DFT results

Within r²SCAN+rVV10, the band of the antisymmetric B-H stretch of BH2 bonded to Si (one mode per cell) at the reacting site after the step BH3(g) → BH2* + H* (at an adatom and the nearest rest atom (bare Si and bare Si)) on clean Si(111)-2×2 with adatoms (1.5 nm² cell) (remark: the product may have lower forms) is found to have a bond length averaged over the stretching bonds of 1.195 Å and a Cartesian harmonic force constant k coupling the two atoms along their bond of 22.0 eV/Å².

The band of the O-H stretch of weakly hydrogen-bonded OH bonded to Ga and Si (one mode per cell) at the reacting site after the step O-H* + GaMe3 → O-GaMe2* + CH4 on α-cristobalite SiO2(101) slab bearing 4.9 single silanols (≡Si-OH) per square nanometer of surface (slab model with a cell area of 1.6 nm²) was studied in PBEsol (remark: the product may have lower forms), where its bond length averaged over the stretching bonds equals 0.991 Å.